* Hg₃GeO₄ (space group P1, triclinic), (100) in-plane biaxial strain of -0.75%: rev-vdW-DF2 strain energy 0.720 meV/atom, average in-plane stress (tensile positive) -0.668 GPa
* thortveitite-type Sc2Ge2O7 (space group C2/m), at 6 GPa: r²SCAN V/N 12.1 A^3/atom
* Sc₆PtTe₂ (space group P6̄2m, hexagonal): r2SCAN+SOC V/N 22.2 A^3/atom
* TiVNb₂S₈ (space group P3̄m1, trigonal): LDA computed band gap 0.00 eV
* ScMn₆Sn₄Ge₂ (space group P6/mmm, hexagonal): GGA-PBE V/N 16.2 A^3/atom
* BaZnCdGa₂ (space group Imm2, orthorhombic): GGA-PBEsol formation enthalpy -0.35 eV/atom
* RuInO₄ (space group P2₁/c, monoclinic), (001) in-plane biaxial strain of +1.5%: PBEsol+DMFT long-time d-shell moment in the paramagnet (maximum over sites) 2.302 μ_B, maximum instantaneous local moment of a d shell 2.638 μ_B
* BiSbS3, sheet: r2SCAN+rVV10 ionization energy 6.06 eV
* Na2TlPS4 (space group I-42m): GGA-PBEsol εs 22.6
* Ba₂CrNbO₆ (space group Fm3̄m, cubic): PET-OMat-S (machine-learned potential) (remark: not the ground state) isotropic aggregate VP 6.634 km/s, speed of sound (shear waves, polycrystal) 3.878 km/s, ΘD (elastic) 535.6 K
* Au₇Ag₂ (space group P3̄1m, trigonal): SevenNet-l3i5 (machine-learned potential) bulk modulus 124 GPa
* Ti₃Pt₃Ge₂Si (space group Imm2, orthorhombic), (001) in-plane biaxial strain of -1.6%: HSE computed band gap 1.59 eV
* PbBi₂O₆ (space group P3̄1m, trigonal): HSE V/N 16.1 A^3/atom
* InGa₆N₇ (space group R3m, rhombohedral), uniaxially strained by -1.5% along [11̄00], zero transverse strain: GGA-PBEsol computed Eg (direct) 0.671 eV
* CoCu₂Al₄ (space group C2/m, monoclinic): HISS computed band gap 0.00 eV
* ScBiS3 (space group R3c): SCAN+rVV10 mh* (harmonic average over directions) 0.990 m₀